- Hf4ZnInC2 [#187]: PET-MAD-S 1.6 (machine-learned potential) formation energy -0.76 eV per atom
- MgPt2Zn2Ga2 [#166]: HSE06 hybrid DFT (remark: doubtful: it includes the strain energy of another functional's geometry) formation energy -0.65 eV per atom
- Ga3NAsSb [#8]: DFT (PBEsol) formation energy -0.12 eV per atom
- Y2Co3Ge [#194]: HSE06 hybrid DFT (remark: doubtful: it includes the strain energy of another functional's geometry) formation energy 0.00 eV per atom
- PdNb2S4Se2 [C2/m]: r²SCAN+D3(BJ)-ATM formation energy -0.97 eV per atom
- KAu3Sn3 [Pmmn]: optB86b-vdW (remark: doubtful: it includes the strain energy of another functional's geometry) formation energy -0.31 eV per atom
- La2SeF2Cl2 [#166], isolated sheet, 1 layer: vdW-DF2 formation energy -3.31 eV per atom
- CoGe2 [#12]: r2SCAN meta-GGA formation energy 0.03 eV per atom
- SrSbO2Cl [#11]: MACE-MPA-0 (machine-learned potential) formation energy -2.23 eV per atom
- CsRbIn2As2O [#8]: MACE-MPA-0 (machine-learned potential) formation energy -0.76 eV per atom
- SrAu2SiSe4 [#23]: DFT (PBEsol) formation energy -0.66 eV per atom
- Mg3Zn5O8 [Pm]: SevenNet-0 (machine-learned potential) formation energy -1.91 eV per atom
- Hf5TaFe4 [P4/mmm]: SOGGA (remark: doubtful: it includes the strain energy of another functional's geometry) formation energy -0.25 eV per atom
- LaNiGeN [#129]: r²SCAN+rVV10 formation energy -1.02 eV per atom
- Ti4SiN3 [#194]: DFT (PBEsol) formation energy -1.67 eV per atom
- Ti2NbSi6 [#21]: DFT (PBEsol) formation energy -0.67 eV per atom